{"compound": "tetragonal IrSi", "space_group": "P4/nmm", "method": "OFR2", "remark": "doubtful", "mean Fermi velocity [10⁵ m/s]": 4.606}